Simulation summary

ωB97M-V/SMD//B3LYP-D4 with no outer waters run on [Bi(H₂PO₄)₂(H₂O)₄]⁺(aq), distorted pentagonal pyramidal, singlet, ligand bound by 2 phosphoryl O, protonated at phosphoryl O ×4; ligand, in any protonation state: phosphate finished: IAO-derived charge on the bismuth atom = 1.86 e, average H₂PO₄ ligand charge (IAO) = -0.65 e, mean IAO partial charge on the H₂O ligands = 0.11 e, charge of the most positive hydrogen atom in the intrinsic atomic orbital basis = 0.447 e